L12 NiPt₃ was studied in r²SCAN (remark: doubtful), where its formation energy from the elements equals -0.09 eV per atom.

Within PBEsol+D3, InSb₃SeTe₅ in Cm, #8 (remark: doubtful: it includes the strain energy of another functional's geometry) is found to have a formation energy from the elements of -0.11 eV per atom.

Within PBEsol, V₆GaAl₅ in C2/m, #12 is found to have a formation energy from the elements of -0.22 eV per atom.

Within PET-OMat-S (machine-learned potential), FeCo3GeSi3 in R3 is found to have a formation energy from the elements of -0.47 eV per atom.

Within r²SCAN, Mn₅FeGe₂ in Amm2, #38 is found to have a formation energy from the elements of -0.08 eV per atom.

1T-SnSSe was studied in r2SCAN+D3(BJ)-ATM, where its formation energy from the elements equals -0.50 eV per atom.

Within PBE+SOC, CuSn in R-3m is found to have a formation energy from the elements of 0.21 eV per atom.

Within LDA, MgCdZn₂O₄ in I4/mmm, #139 is found to have a formation energy from the elements of -1.84 eV per atom.

Within r²SCAN, ScAl₂B₅As₈ in Cm, #8 is found to have a formation energy from the elements of -0.05 eV per atom.

When ZnO (zincite, P63mc) is measured, the formation enthalpy is -350.7 kJ/mol (298 K). Within vdW-DF2, zinc-blende ZnO is found to have a formation energy from the elements of -1.74 eV per atom.

Ta₂NbC₃ in P-3m1, #164 was studied in WC, where its formation energy from the elements equals -0.72 eV per atom.

As measured, Li3Bi (Fm-3m) has a formation enthalpy of -224 kJ/mol (BiF3 type (D0_3), 298 K). Within PBEsol, cubic Li₃Bi is found to have a formation energy from the elements of -0.57 eV per atom.

Within LDA, LiCu₃O₂ in Pn-3m, #224 (remark: doubtful: it includes the strain energy of another functional's geometry) is found to have a formation energy from the elements of -0.58 eV per atom.

Within RPBE, InAlO₃ in Cm, #8 (remark: doubtful: it includes the strain energy of another functional's geometry) is found to have a formation energy from the elements of -1.92 eV per atom.

Within PET-OMat-S (machine-learned potential), Hg₅SSe₃Te in Imm2, #44 is found to have a formation energy from the elements of -0.16 eV per atom.

Pd₂AuBi in Fm-3m, #225 was studied in PBE, where its formation energy from the elements equals -0.19 eV per atom.

Within LDA, Zn₂SiGeN₄ in Pc, #7 (remark: doubtful: it includes the strain energy of another functional's geometry) is found to have a formation energy from the elements of -0.95 eV per atom.

Within PET-MAD-S 1.6 (machine-learned potential), Rb₂AuGaF₆ in Fm-3m, #225 is found to have a formation energy from the elements of -2.50 eV per atom.

In the lab, WTe2 (Pmn21) shows a formation enthalpy of -38 kJ/mol, or -0.131 eV/atom (single crystal, 298.15 K, fluorine combustion calorimetry). WTe2 in Pnma was studied in rVV10, where its formation energy from the elements equals -0.01 eV per atom.

Within PBE, CoPd in P-6m2, #187 (remark: doubtful: it includes the strain energy of another functional's geometry) is found to have a formation energy from the elements of 0.11 eV per atom.

CSi11 in Cm was studied in PET-MAD-S 1.6 (machine-learned potential), where its formation energy from the elements equals 0.13 eV per atom.

Within PBE+rVV10L, ordered Sn₀.₅Ge₀.₅Se in Pmc2₁, #26 (remark: doubtful: it includes the strain energy of another functional's geometry) is found to have a formation energy from the elements of -0.35 eV per atom.

CdSnS2 in P4mm was studied in optB86b-vdW (remark: doubtful: it includes the strain energy of another functional's geometry), where its formation energy from the elements equals -0.39 eV per atom.

Bi₂AsTe₃ in P-3m1, #164 was studied in LDA (remark: doubtful: it includes the strain energy of another functional's geometry), where its formation energy from the elements equals -0.01 eV per atom.